## V8Ni7Rh (Imm2)
PBEsol results
remark: doubtful: the cell and its end members may not have kept one structure
VRh–VNi mixing energy (Cmmm endmembers as reference): 11.26 meV per atom